Computed values

r2SCAN+rVV10 predicts that C12H12Ag2CoN8 in P-421c has a nearest neighbours (C–H) of 1.08 Å, a nearest neighbours (C–N) of 1.34 Å, a nearest neighbours (Co–N) of 1.96 Å and a nearest neighbours (Ag–N) of 2.07 Å.